Crystal & Case & Theory & Remark & Result \\
\hline
O_N-doped cubic BN (F-43m) at 3.12% N-site occupancy (2.7×10^21 cm^-3) & neutral dopants arranged periodically, fixed undoped r2SCAN cell, without spin-orbit interaction & r2SCAN & the same calculation in HSE06 missed its lab check & m*$_{opt}$ (undoped host, rigid bands, same electron concentration) 0.442 m_0; unscreened plasma frequency ħω_p (rigid-band model of the undoped host, same electron density) 2.88 eV \\
InAlP$_2$ (space group P-4m2) with 12.5% of the Al atoms replaced by Si (1.4×10²¹ cm⁻³) & ordered alloy, periodic dopants in charge state q = 0, undoped lattice parameters from r2SCAN, w/o SOC & HSE06 on r2SCAN geometries & this method missed its lab check; the sampled k-points may miss some valleys & optical effective mass m*$_{opt}$ of the dopant-free host with as many extra electrons and a uniform neutralizing background 0.430 m_0; bare free-carrier plasmon energy of the impurity-free host with the same number of added electrons in jellium 2.09 eV \\
S_N-doped cubic BN (F-43m) at 3.12% N-site occupancy (2.7×10^21 cm^-3) & neutral dopants arranged periodically, fixed undoped r2SCAN cell, without spin-orbit interaction & HSE06 on r2SCAN geometries & this method missed its lab check & m*$_{opt}$ (undoped host, rigid bands, same electron concentration) 0.431 m_0; unscreened plasma frequency ħω_p (rigid-band model of the undoped host, same electron density) 2.92 eV \\
BAs:Te (F-43m, N_Te = 5.7×10²⁰ cm⁻³, 1.56% of As sites) & neutral dopants arranged periodically, fixed undoped r2SCAN cell, without spin-orbit interaction & LAK on r2SCAN geometries & the same calculation in HSE06 missed its lab check & m*$_{opt}$ (undoped host, rigid bands, same electron concentration) 0.335 m_0; unscreened plasma frequency ħω_p (rigid-band model of the undoped host, same electron density) 1.53 eV \\
anatase TiO$_2$ (I41/amd) containing 4.6×10²⁰ cm⁻³ substitutional F on O sites (0.781% site fraction) & neutral dopants arranged periodically, fixed undoped r2SCAN cell, without spin-orbit interaction & LAK on r2SCAN geometries & the same calculation in HSE06 missed its lab check & m*$_{opt}$ (undoped host, rigid bands, same electron concentration) 0.801 m_0; unscreened plasma frequency ħω_p (rigid-band model of the undoped host, same electron density) 0.887 eV \\
H_O-doped cubic SrTiO$_3$ (Pm-3m) at 4.17% O-site occupancy (2.1×10^21 cm^-3) & neutral dopants arranged periodically, fixed undoped r2SCAN cell, without spin-orbit interaction & HSE06 on r2SCAN geometries & this method missed its lab check & m*$_{opt}$ (undoped host, rigid bands, same electron concentration) 0.729 m_0; unscreened plasma frequency ħω_p (rigid-band model of the undoped host, same electron density) 1.99 eV \\
AlAs:Si (F-43m, N_Si = 6.8×10²⁰ cm⁻³, 3.12% of As sites) & neutral dopants arranged periodically, fixed undoped r2SCAN cell, without spin-orbit interaction & HSE06 on r2SCAN geometries & this method missed its lab check & Drude effective mass for an equal density of holes in the rigid bands of the undoped host 0.531 m_0; unscreened intraband plasma energy ħω_p of the dopant-free host with the Fermi level rigidly shifted to the same hole density 1.33 eV \\
BP (F-43m) with C on 1.56% of the P sites (6.7×10²⁰ cm⁻³) & periodic array of neutral dopants, at the undoped r2SCAN lattice, no spin-orbit coupling & r2SCAN & the same calculation in HSE06 missed its lab check & Drude effective mass for an equal density of holes in the rigid bands of the undoped host 0.394 m_0; unscreened intraband plasma energy ħω_p of the dopant-free host with the Fermi level rigidly shifted to the same hole density 1.53 eV \\
AlP:Te (F-43m, N_Te = 3.8×10²⁰ cm⁻³, 1.56% of P sites) & neutral dopants arranged periodically, fixed undoped r2SCAN cell, without spin-orbit interaction & LAK on r2SCAN geometries & the same calculation in HSE06 missed its lab check & m*$_{opt}$ (undoped host, rigid bands, same electron concentration) 0.419 m_0; unscreened plasma frequency ħω_p (rigid-band model of the undoped host, same electron density) 1.12 eV \\
SiGe:Zn (F-43m, N_Zn = 3.7×10²⁰ cm⁻³, 1.56% of Si sites) & ordered alloy, periodic dopants in charge state q = 0, undoped lattice parameters from r2SCAN, w/o SOC & r2SCAN & the same calculation in HSE06 missed its lab check & Drude effective mass for an equal density of holes in the rigid bands of the undoped host 0.317 m_0; unscreened intraband plasma energy ħω_p of the dopant-free host with the Fermi level rigidly shifted to the same hole density 1.78 eV \\
3C-SiC (F-43m) with Se on 1.56% of the C sites (7.6×10²⁰ cm⁻³) & periodic array of neutral dopants, at the undoped r2SCAN lattice, no spin-orbit coupling & r2SCAN & the same calculation in HSE06 missed its lab check & m*$_{opt}$ (undoped host, rigid bands, same electron concentration) 0.372 m_0; unscreened plasma frequency ħω_p (rigid-band model of the undoped host, same electron density) 2.37 eV \\
GaP (F-43m) with 6.25% of the P atoms replaced by S (1.5×10²¹ cm⁻³) & neutral dopants arranged periodically, fixed undoped r2SCAN cell, without spin-orbit interaction & LAK on r2SCAN geometries & the same calculation in HSE06 missed its lab check; the sampled k-points may miss some valleys & optical effective mass m*$_{opt}$ of the dopant-free host with as many extra electrons and a uniform neutralizing background 0.431 m_0; bare free-carrier plasmon energy of the impurity-free host with the same number of added electrons in jellium 2.22 eV \\
Si3Ge (P-4m2) with Bi on 1.56% of the Ge sites (1.9×10²⁰ cm⁻³) & ordered alloy, periodic array of neutral dopants, at the undoped r2SCAN lattice, no spin-orbit coupling & r2SCAN & the same calculation in HSE06 missed its lab check & m*$_{opt}$ (undoped host, rigid bands, same electron concentration) 0.450 m_0; unscreened plasma frequency ħω_p (rigid-band model of the undoped host, same electron density) 0.759 eV \\
diamond (Fd-3m) with B on 0.781% of the C sites (1.4×10²¹ cm⁻³) & periodic array of neutral dopants, at the undoped r2SCAN lattice, no spin-orbit coupling & LAK on r2SCAN geometries & the same calculation in HSE06 missed its lab check & Drude effective mass for an equal density of holes in the rigid bands of the undoped host 0.492 m_0; unscreened intraband plasma energy ħω_p of the dopant-free host with the Fermi level rigidly shifted to the same hole density 1.97 eV \\